| formula | space group | theory | result |
|---|---|---|---|
| CsHf2N3 | P-3m1, #164 | DSH | calculated band gap 2.2 eV |
| CaRuZn2 | P4/mmm, #123 | SOGGA11 | bulk elastic modulus 72 GPa |